DFT results

- ScFeGa5 in P4/mmm, #123: r2SCAN meta-GGA magnetic moment 0.00 μB/atom
- TlAuF6 in R-3m: HSE06 hybrid DFT calculated least direct gap 3.48 eV, density 6.02 g/cm³, energy above competing phases 204 meV/atom
- LaOS in Cmce, #64: vdW-DF-cx magnetic moment 0.00 μB/atom
- UTa4C2N3 in R-3m, #166: r2SCAN meta-GGA formation energy -1.02 eV/atom